First-principles data

crystal	case	functional	remark	initial-state O 1s binding-energy shift (relative to its element's mean in the defect-free film) [eV]	initial-state O 1s binding-energy shift (relative to the same atom without the defect) [eV]
amorphous indium gallium zinc oxide with an atomic ratio of In:Ga:Zn = 2:1:1	O atom (bonded to 1 In and 2 Zn; 2.75 Å from the defect) at interstitial H (charge -1; as H on metal; nearest metals In at 1.8 Å, Zn at 2.0 Å, In at 2.8 Å, In at 2.9 Å and Ga at 2.9 Å)	r²SCAN	not checked against measurements; a learned potential made the glass; usually not the lowest form at this charge; without the cell's charged background, about 0.2 eV higher per unit of positive charge; with the core hole its sign may differ	-0.42	0.05
In-Ga-O in the amorphous phase (In:Ga at. ratio 1:1)	O atom (bonded to 1 In and 2 Ga; to 3 Ga without the defect; 2.11 Å from the defect) at an O vacancy holding one H (charge +1; as H on metal; the missing O was bonded to 2 In and 1 Ga; nearest metals In at 1.8 Å, In at 2.0 Å, Ga at 2.8 Å, In at 3.6 Å and Ga at 3.7 Å)	r²SCAN	not checked against measurements; a learned potential made the glass; includes a lasting rearrangement of the glass; without the cell's charged background, about 0.2 eV higher per unit of positive charge; with the core hole its sign may differ	-0.30	-0.45
amorphous indium gallium zinc oxide with an atomic ratio of In:Ga:Zn = 1:1:2	O atom (bonded to 1 In and 3 Zn; 3.22 Å from the defect) at an O vacancy holding one H (charge +1; as H on metal; the missing O was bonded to 1 Ga and 2 Zn; nearest metals Zn at 1.7 Å, Zn at 1.8 Å, Ga at 2.6 Å, Zn at 3.1 Å and Ga at 3.2 Å)	r²SCAN	not checked against measurements; a learned potential made the glass; without the cell's charged background, about 0.2 eV higher per unit of positive charge; with the core hole its sign may differ	-0.26	-0.05
a-InGaZnO4 (low density, 4.75 g/cc)	O atom (bonded to 1 Ga and 2 Zn; 2.78 Å from the defect) at an O vacancy (charge 0; the missing O was bonded to 1 In and 3 Zn; nearest metals Zn at 1.6 Å, In at 1.6 Å, Zn at 2.3 Å, Zn at 3.0 Å and Zn at 3.1 Å)	r²SCAN	not checked against measurements; a learned potential made the glass; includes a lasting rearrangement of the glass; with the core hole its sign may differ	0.12	0.34
amorphous In-Ga-Zn oxide (In:Ga:Zn = 1:2:1)	O atom (bonded to 1 In and 2 Ga; 3.59 Å from the defect) at an O vacancy holding one H (charge +1; as H on metal; the missing O was bonded to 1 Ga and 3 Zn; nearest metals Zn at 1.7 Å, Zn at 1.9 Å, Zn at 2.1 Å, Ga at 2.7 Å and In at 3.5 Å)	r²SCAN	not checked against measurements; a learned potential made the glass; without the cell's charged background, about 0.2 eV higher per unit of positive charge; with the core hole its sign may differ	-0.20	0.09
In-Zn-O in the amorphous phase (In:Zn at. ratio 1:3)	O atom (bonded to 1 In and 3 Zn; 3.42 Å from the defect) at interstitial H (charge -1; as a hydroxyl; nearest metals Zn at 2.0 Å, Zn at 2.2 Å, Zn at 2.6 Å, In at 2.6 Å and Zn at 2.7 Å)	r²SCAN	not checked against measurements; a learned potential made the glass; it may ionize in a larger cell; metals trap two of the electrons, and in HSE06 such forms are almost never as stable as charge +1; without the cell's charged background, about 0.2 eV higher per unit of positive charge; with the core hole its sign may differ	-0.31	-0.28
amorphous indium gallium zinc oxide with an atomic ratio of In:Ga:Zn = 3:1:1	O atom (bonded to 3 In and 1 Zn; 3.73 Å from the defect) at interstitial H (charge -1; as a hydroxyl; nearest metals In at 2.6 Å, In at 2.6 Å, In at 3.2 Å, Ga at 3.3 Å and Zn at 3.7 Å)	r²SCAN	not checked against measurements; a learned potential made the glass; metals trap two of the electrons, and in HSE06 such forms are almost never as stable as charge +1; without the cell's charged background, about 0.2 eV higher per unit of positive charge; with the core hole its sign may differ	-0.09	-0.04
amorphous indium gallium zinc oxide with an atomic ratio of In:Ga:Zn = 3:2:1	O atom (bonded to 1 In, 1 Ga and 1 Zn; to 2 In, 1 Ga and 1 Zn without the defect; 2.85 Å from the defect) at an O vacancy (charge 0; the missing O was bonded to 3 In and 1 Ga; nearest metals In at 1.4 Å, Ga at 2.1 Å, In at 2.3 Å, In at 2.6 Å and Zn at 3.3 Å)	r²SCAN	not checked against measurements; a learned potential made the glass; it may ionize in a larger cell; with the core hole its sign may differ	0.02	-0.16